Simulation summary

## Ga₂O₃ glass, one Ne atom, at one cell's bottleneck, in a ring of 5 Ga and 5 O atoms, centred 1.47 Å from the nearest atom of the undisturbed glass, closest contact Ne to O 2.34 Å
transition-state theory on r2SCAN+rVV10 results
remark: not checked against measurements; a learned potential made the glass; bonds of the glass change; uncertain by an order of magnitude or more; a real film may be far more permeable
base-10 logarithm of the gas permeability of that cell in mol/(m·s·Pa) at 25 °C in the dilute limit: -48.9
base-10 logarithm of the gas permeability of that cell in mol/(m·s·Pa) at 200 °C in the dilute limit: -36.1
base-10 logarithm of the gas permeability of that cell in mol/(m·s·Pa) at 400 °C in the dilute limit: -29.5